Simulation summary

formula, space group, system, functional, remark, result, experimental value
InAl5, P4/mmm, -, r2SCAN, -, atomic volume 17.6 A^3/atom, -
monoclinic Sc₃SiTe₂, C2/m, "(010) surface, 6.0 Å thick film", LDA, -, electronic density of states near the Fermi level (within about 0.2 eV) 0.656 states/eV per atom, -
monoclinic Ca₄O₃F₂, C2/m, -, HSE06, -, smallest interatomic separation 2.277 Å, -
trigonal LaAuAs, P3m1, "neutral La vacancy (VLa), supercell of 27 atoms", r2SCAN, -, electronic density of states near the Fermi level (within about 0.4 eV) 0.428 states/eV per atom, -
TiAu2Cu, P4/mmm, "Hg substituting for Au, 1 in 16", r²SCAN+D3(BJ), -, electronic density of states near the Fermi level (within about 0.4 eV) 0.511 states/eV per atom; spin polarization around the Fermi energy 25.57 %; cell spin magnetic moment 7.32 μB; largest atomic spin magnetic moment 0.778 μB, -
orthorhombic GaB₄As₅, Imm2, "(100) surface, 3.5 Å thick film", HSE06, doubtful: it includes the strain energy of another functional's geometry, surface energy per unit area 0.84 J/m2, -
tetragonal Sc₅PtNi₄, P4/mmm, -, HSE06, doubtful: it includes the strain energy of another functional's geometry, ΔEf -0.68 eV per atom, -
LiRaFeF6, P312, "neutral Ra interstitial, 27-atom cell, from the pure elements", mBEEF, doubtful: it includes the strain energy of another functional's geometry, defect formation enthalpy ΔHf -2.38 eV, -
monoclinic BeZn₂Te₂Se, Cm, -, PBEsol, -, direction-averaged optical dielectric constant 8.074; isotropically averaged refractive index n(λ → ∞) 2.841, -
ScIrGa2, P21/m, -, BEEF-vdW, doubtful: it includes the strain energy of another functional's geometry, ΔEf -0.67 eV per atom, -
trigonal RbHgTlCl₆, P312, "neutral interstitial O (Oᵢ), supercell of 27 atoms", r2SCAN, -, displacement d_max of the most displaced host atom 1.450 Å, -
Cu2CdSiS4, Pmn21, "Ge substituting for Cd, 1 in 4", HSE06, -, calculated largest gap near EF 2.447 eV; calculated E_gap (HOMO-LUMO) 2.447 eV, "undoped Cu2CdSiS4 (orthorhombic, Pmn21): band gap 2.45 eV"
cubic YTiF₆, Fm-3m, "(001) surface, 12.4 Å thick film", PBEsol, -, workfunction 3.64 eV, -
Ti2Cr2AlGa11, Fmm2, -, PBEsol+DMFT, -, highest long-lived on-site d-electron moment in the paramagnetic (PM) phase 1.871 μB; highest instantaneous on-site magnetic moment of the d electrons 2.643 μB, -
fergusonite YNbO₄, -, "Mo-on-Y substitution (MoY), 1 out of 4", PBEsol, "doubtful: differences from other cells or methods may come from unequal k-meshes, smearings or other settings", largest atomic spin magnetic moment 1.690 μB, -
Sr2NbN3, C2/c, "(001) surface, 18.7 Å film", PET-MAD-S 1.6 (machine-learned potential), -, surface energy per unit area 1.02 J/m2, -